PBE0-D3(BJ)/SMD//B3LYP-D4 with 12 explicit outer waters run on the aqueous half-reaction [Ru(NH3)2(H2O)4]⁴⁺ + e⁻ ⇌ [Ru(NH3)2(H2O)4]³⁺ (remark: the method's mean absolute error on like measurements is 0.19 V) finished: standard redox potential (vs. SHE) = 1.81 V
PBE0-D3(BJ)/SMD//B3LYP-D4 with 12 explicit outer waters run on [Ru(C6H5O7)(H2O)3]/[Ru(C6H5O7)(H2O)3]⁻ half-cell couple (aq), ligand, in any protonation state: citrate (remark: the method's mean absolute error on like measurements is 0.19 V; a structure keeps a stray imaginary mode) finished: standard redox potential (vs. SHE) = -0.33 V
PBE0-D3(BJ)/SMD//B3LYP-D4 with no outer waters run on cathodic half-reaction [TeO2F4]²⁻ + 2 H⁺ + 2 e⁻ → [TeOF4]²⁻ + H2O in aqueous medium (remark: the same calculation in ωB97M-V/SMD missed its lab check; the method's mean absolute error on like measurements is 0.38 V) finished: standard redox potential (vs. SHE) = 1.14 V
ωB97M-V/SMD//B3LYP-D4 with no outer waters run on aqueous half-reaction [WO2F2(OH)(H2O)]⁻ + H⁺ + e⁻ ⇌ [WOF2(OH)2]⁻ + H2O (remark: this method missed its lab check; the method's mean absolute error on like measurements is 0.49 V) finished: standard redox potential (vs. SHE) = -0.44 V